First-principles data

With PBEsol+D3, we obtain for ZnAsP (I2₁2₁2₁) an electron effective mass m* of 0.21 m0. Calculations on AlMnB (C2/m) with HISS yield a mean atomic volume of 10 A^3/atom. Calculations on Al₉NiRu₂Ti₄ (P4mm) (+2% uniaxial strain along [001]) with hybrid DFT (HSE06) yield a mean density of states in a window of roughly ±0.4 eV centred on E_F of 0.489 states/eV per atom, a strain energy E_s of 2.355 meV per atom and a uniaxial stress (+ tensile, − compressive) of 2.537 GPa. Calculations on Mo₅CrTa₆ (Immm) with MACE-MPA-0 (machine-learned potential) yield a minimum optical phonon frequency ω_min at the Γ point (imaginary modes negative) of 111.0 cm-1. Calculations on Al₅Ga₃P₇As (R3m) with MACE-MPA-0 (machine-learned potential) yield a C44 of 36.80 GPa, a ν_H of 0.296, a hardness (Vickers, empirical estimate) of 6.317 GPa, an isotropic aggregate V_P of 6.798 km/s, a transverse acoustic velocity v_T in polycrystalline form of 3.658 km/s and a Debye characteristic temperature from elastic data of 440.0 K. With GFN1-xTB (tight binding), we obtain for InGa₂PAs₂ (P3m1) a mean atomic volume of 24 A^3/atom. Calculations on SnVS3Se (Pm) with r2SCAN+rVV10 yield a mean distance d_avg of the 6 nearest atoms from the Sn site of 2.589 Å. Calculations on C4H3FeO4P (Cc) with M06-2X yield a calculated band gap E_g of 7.5 eV.